DFT results

We ran PBEsol+DMFT on TaMo2N3 (tantalum molybdenum nitride) [R32] and found that its largest paramagnetic-state d-shell local moment at long times is 0.124 μB, its largest unscreened (instantaneous) d-shell local moment is 1.683 μB and its ratio of the quasiparticle effective mass to the band mass is 1.108. We ran PBEsol+DMFT on MgBeCu2F8 (magnesium beryllium copper fluoride) [P-1] and found that its largest paramagnetic-state d-shell local moment at long times is 0.977 μB and its largest unscreened (instantaneous) d-shell local moment is 0.990 μB. When Nb2WSi6 (niobium tungsten silicide) [C222] is calculated with PBEsol+DMFT, the largest paramagnetic-state d-shell local moment at long times is 0.083 μB, the largest unscreened (instantaneous) d-shell local moment is 1.708 μB and the ratio of the quasiparticle effective mass to the band mass is 1.047. When TaNiCuAl intermetallic [F-43m] is calculated with PBEsol+DMFT, the largest paramagnetic-state d-shell local moment at long times is 0.032 μB, the largest unscreened (instantaneous) d-shell local moment is 1.017 μB and the ratio of the quasiparticle effective mass to the band mass is 1.092.